Calculated properties

LaTiNi2 in Amm2, on the lattice of LaScNi2 / PBEsol / mean carrier speed at the Fermi energy: 2.371 10⁵ m/s / Drude ħω_p (rms average over x, y and z): 3.486 eV / ρ0λ averaged over transport directions: 12.21 10⁻¹⁶ Ω m²
AlAs2Sb in Cm, #8 / SG4 (remark: doubtful) / mean carrier speed at the Fermi energy: 10.36 10⁵ m/s